When Y3SnAs4 in Pm-3m is calculated with HSE06 hybrid DFT (remark: doubtful: it includes the strain energy of another functional's geometry), the SnAs–YAs mixing energy (Fm-3m endmembers as reference) is 65.37 meV/atom.